Computed values

Task: estimate the HSE06+TS result for CuTe2Cl in Cmce (scheme: MBD-FI, parts: layers).
Answer: HSE06+TS exfoliation energy 17.4 meV/Å²

Q: What does HSE06+TS (on r²SCAN+rVV10's structures) give for γ-indium(II) selenide (scheme: MBD-FI, parts: layers)?
A: The HSE06+TS exfoliation energy is 18.3 meV/Å².

Q: What does HSE06+TS (on r²SCAN+rVV10's structures, with its gain from restacking) give for Tl2S (thallous sulfide) in P63/mmc (scheme: MBD-FI, parts: layers)?
A: The HSE06+TS exfoliation energy is 30.0 meV/Å².